F-doped amorphous In-Zn-O (one F_O, In:Zn = 5:1) / DD-PBE0 (remark: a learned potential made the glass; not checked against measurements; the sites that gave a value needn't be typical; some of the neutral vacancies are shallow in r2SCAN, and may ionise in a larger cell) / standard deviation over sites of the Fermi level, counted upwards from the conduction band minimum, at which the ion takes two electrons and parts into a neutral O vacancy and a distant ion (charge +1) 0.43 eV
F-doped amorphous Ga-Zn-O (one F_O, Ga:Zn = 5:1) / HISS (remark: a learned potential made the glass; not checked against measurements) / standard deviation over sites of the Fermi level, counted upwards from the conduction band minimum, at which the ion takes two electrons and parts into a neutral O vacancy and a distant ion (charge +1) 0.31 eV